{"formula": "IrCoGe₂ (110) surface", "sg": "P4/mmm", "case": "slab thickness = 8.2 Å", "xc": "DFT-LDA", "average DOS within approximately ±0.2 eV of the Fermi level [states/eV per atom]": 0.682, "largest on-site spin moment [μB]": 0.000}
{"formula": "Hf₄TiCN₄", "sg": "I4/m", "case": "neutral titanium-on-hafnium antisite defect (Ti_{Hf}), 30 atoms per supercell, pure elements as reference", "xc": "HSE", "remark": "doubtful: it includes the strain energy of another functional's geometry", "formation energy [eV]": 0.1}
{"formula": "Ti₂TaNi", "sg": "P4/mmm", "xc": "GGA-PBEsol", "remark": "doubtful: it relaxed to a cell whose proportions differ from the given one's by over 8%", "lowest zone-centre optic mode frequency (negative when imaginary) [cm⁻¹]": 119.2}
{"formula": "LaNi₂SnP (100) surface", "sg": "P4/nmm", "case": "slab thickness = 8.5 Å", "xc": "vdW-DF-cx", "calculated band-gap energy [eV]": 0.0}
{"formula": "BaPt₂InSn (010) surface", "sg": "P2₁/m", "case": "slab thickness = 9.3 Å", "xc": "WC", "average DOS within approximately ±0.2 eV of the Fermi level [states/eV per atom]": 0.531}
{"formula": "ordered Rb₁.₅K₀.₅AgSb", "sg": "Pm", "case": "sodium replacing potassium (Na_{K}), 1/4 substitution", "xc": "r²SCAN+D3(BJ)-ATM+SOC", "remark": "doubtful: it includes the strain energy of another functional's geometry", "substitution energy [eV]": 0.3}
{"formula": "Ti₃Fe₂Ga (110) surface", "sg": "P4/mmm", "case": "slab thickness = 4.1 Å", "xc": "optB88-vdW", "remark": "doubtful: it includes the strain energy of another functional's geometry", "surface formation energy [J/m^2]": 2.1}
{"formula": "Ca2Cu3", "case": "(10-10) film, about 11 Å thick, with Sr for the outermost Ca", "xc": "HSE", "calculated band-gap energy [eV]": 0.0}
{"formula": "BaMgIn₂Ga₂", "sg": "P-3m1", "xc": "HSE12s", "calculated band-gap energy [eV]": 0.0}
{"formula": "YBiSe", "sg": "P4/nmm", "case": "(100) surface, 6.3 Å film", "xc": "TASK", "calculated band-gap energy [eV]": 0.0}
{"formula": "CaIr2SiGe", "sg": "I4mm", "case": "(100) surface, 8.2 Å film", "xc": "r²SCAN", "work function φ [eV]": 4.3}
{"formula": "ordered Ge₀.₆₂₅Si₀.₃₇₅", "sg": "P-4m2", "case": "phosphorus replacing germanium (P_{Ge}) (site 3 of 3), 1/20 substitution", "xc": "r²SCAN", "calculated largest energy gap near the Fermi level [eV]": 0.548, "calculated energy gap between occupied and unoccupied states [eV]": 0.000}
{"formula": "In8Te2Se3S3", "sg": "Pm", "case": "Zn substituting for In (site 3 of 8), 1 in 16", "xc": "r²SCAN+D3(BJ)", "lattice parameter a [Å]": 6.984, "cell length b [Å]": 4.050, "c [Å]": 16.79, "average of the 4 shortest interatomic distances from the doping site [Å]": 2.518, "relative change in mean atomic volume [%]": -1.931}
{"formula": "Sn₂WMo₂S₁₀", "sg": "P1", "case": "neutral sulfur-on-molybdenum antisite defect (S_{Mo}), 30 atoms per supercell, pure elements as reference", "xc": "r²SCAN+rVV10", "formation energy [eV]": 5.1}
{"formula": "BaZrIr", "sg": "P4/nmm", "case": "neutral Zr interstitial, 24-atom cell", "xc": "r²SCAN+rVV10", "average DOS within approximately ±0.4 eV of the Fermi level [states/eV per atom]": 0.824}
{"formula": "K2NaCoN6O12", "sg": "Fm-3", "case": "neutral Co-on-N antisite, 44-atom cell", "xc": "SCAN+rVV10", "net spin magnetisation per cell [μB]": 1.998, "largest on-site spin moment [μB]": 1.521}
{"formula": "CoTi₂Ge₂", "sg": "P4/mbm", "xc": "r²SCAN+rVV10", "heat of formation [eV atom⁻¹]": -0.5}
{"formula": "Ni₂In₂Bi", "sg": "P3m1", "case": "neutral nickel-on-bismuth antisite defect (Ni_{Bi}), supercell of 30 atoms", "xc": "r²SCAN", "average DOS within approximately ±0.4 eV of the Fermi level [states/eV per atom]": 0.480}
{"formula": "stage-2 lithiated graphite (LiC₁₂)", "case": "nanosheet, number of layers: 2", "xc": "rev-vdW-DF2", "average DOS within approximately ±0.2 eV of the Fermi level [states/eV per atom]": 0.136}
{"formula": "MnCo₂Sn", "sg": "P4/mmm", "case": "neutral cobalt-on-tin antisite defect (Co_{Sn}), 32 atoms per supercell, pure elements as reference", "xc": "r²SCAN", "formation energy [eV]": -0.2}
{"formula": "VCuAl", "case": "(001) film, about 8 Å thick", "xc": "HISS", "average DOS within approximately ±0.2 eV of the Fermi level [states/eV per atom]": 0.369}
{"formula": "HFeO₂", "sg": "P1", "case": "zinc replacing iron (Zn_{Fe}) (site 2 of 2), 1/16 substitution", "xc": "HSE", "largest on-site spin moment [μB]": 4.194}
{"formula": "ordered Ta₀.₂₅Nb₀.₇₅As₀.₂₅P₀.₇₅", "sg": "Cm", "case": "neutral arsenic-on-niobium antisite defect (As_{Nb}) (site 1 of 6), supercell of 32 atoms", "xc": "GGA-PBEsol", "average DOS within approximately ±0.4 eV of the Fermi level [states/eV per atom]": 0.352}
{"formula": "Y3Ge2", "sg": "P4/mbm", "case": "(101) surface, 3.7 Å film", "xc": "GGA-PBEsol", "surface formation energy [J/m^2]": 1.5}
{"formula": "Au₅Al", "sg": "P-62m", "xc": "GGA-PBEsol", "lattice parameter a [Å]": 4.970, "c [Å]": 4.664, "calculated density [g/cm³]": 16.84, "average nearest-neighbor distance ⟨dNN⟩ [Å]": 2.823, "smallest interatomic separation [Å]": 2.789}
{"formula": "ThSe", "case": "thin (110)-oriented layer, with a thickness of about 10 Å", "xc": "GGA-PBEsol", "average DOS within approximately ±0.2 eV of the Fermi level [states/eV per atom]": 1.287}
{"formula": "Zr2Co2Cu", "sg": "P4/mbm", "case": "(101) surface, 12.2 Å film", "xc": "r²SCAN", "work function φ [eV]": 3.5}
{"formula": "TaAu₂Cu (110) surface", "sg": "P4mm", "case": "slab thickness = 8.1 Å", "xc": "MS-PBEl", "work function φ [eV]": 4.5}
{"formula": "CaHfS3", "sg": "Pnma", "case": "Bi substituting for Hf, 1 in 8", "xc": "HSE", "calculated largest energy gap near the Fermi level [eV]": 1.973, "calculated energy gap between occupied and unoccupied states [eV]": 0.000}
{"formula": "LaAg3Sb2", "sg": "P-3m1", "xc": "PET-OMat-S (machine-learned potential)", "volume [A^3/atom]": 24}
{"formula": "Cu₃AgN₄C₄O₄", "sg": "P-1", "xc": "rev-vdW-DF2", "median ħω of optical transitions [eV]": 4.614, "reciprocal of the direction-averaged inverse hole effective mass [m0]": 1.484}
{"formula": "ordered Sc₂CS₀.₅Te₀.₂₅Se₀.₂₅", "sg": "Imm2", "xc": "PET-OMAD-S (machine-learned potential)", "compression modulus [GPa]": 114}